Cs<sub>2</sub>CdSe<sub>2</sub> in Ibam / DFT-HSE06 / density 4.529 g/cc / nearest-neighbor distance averaged over all atoms 3.096 angstrom / a 7.684 angstrom / cell length b 14.54 angstrom / lattice constant c 7.040 angstrom / average Se-site bond length (2 nearest neighbors) 2.701 angstrom
CaZrSe3 in Pnma / DFT-PBEsol / heat of formation -1.6 eV/atom